Calculated properties

Calculations on a Fe dopant on an In site in zinc-blende indium monophosphide in F4̄3m (charge-state-specific ground-state geometry) with HSE (remark: a doubtful electronic state) yield an E_f(strained) − E_f(unstrained) for q = -1 at E_F = E_VBM, hydrostatic ΔV/V_0 = -1.5% of -70 meV, an E_f(strained) − E_f(unstrained) for q = -1 at E_F = E_VBM, hydrostatic ΔV/V_0 = +1.5% of 65 meV, a strain-induced shift in formation energy under -2% in-plane biaxial strain on (001), q = -1, E_F = E_VBM of -185 meV, a strain-induced shift in formation energy under +2% in-plane biaxial strain on (001), q = -1, E_F = E_VBM of -60 meV, a ΔE_f (q = -1, E_F = E_VBM) at -1% strain under uniaxial stress along [110] of -71 meV and a ΔE_f (q = -1, E_F = E_VBM) at +1% strain under uniaxial stress along [110] of -14 meV.

With r²SCAN+rVV10, we obtain for polar orthorhombic (Pca21) ZrO₂ with Al on 6.25% of the cation sites and compensating vacancies on 1.56% of the O sites, with the dopants filling adjacent cation planes in turn, normal to the polar phase's b axis (zero stress, Zr₃₀Al₂O₆₃ supercell, lowest-energy unconstrained polarization switching path found for 32 formula units) a V/N_cation at the transition state of 33.78 Å3 and a calculated E_g (at the transition state) of 4.35 eV.